{"compound": "Ag4CdGe2S7", "space_group": "Cc", "system": "Zn substituting for Ge (site 2 of 2), 1 in 4", "method": "HSE06", "remark": "doubtful: the k-mesh, or the interpolation on it, may be too coarse", "calculated largest energy gap near the Fermi level [eV]": 1.801}